- α-cristobalite SiO2(101) with 4.9 single silanols per nm², N atom (in C6H20N4Ta; bonded to 2 H and Ta; accepting an H bond from O) of the adsorbed product of the step O-Ta(NMe2)4* + NH3 → O-Ta(NH2)(NMe2)3* + HNMe2 (earlier: Ta(NMe2)5 binds at O-H and loses NMe2 as HNMe2), coverage 0.61 per nm²: r²SCAN ΔSCF on r²SCAN+rVV10 geometries (remark: not checked against measurements; the product may have lower forms) shift in N 1s core ionisation energy relative to nitrogen attached to 3 H in NH3 gas -2.03 eV, initial-state term of ΔEB(N 1s) relative to N attached to 3 H in NH3 gas 0.58 eV, electronic relaxation part of the nitrogen 1s XPS shift, referenced to N attached to 3 H in NH3 vapour -2.61 eV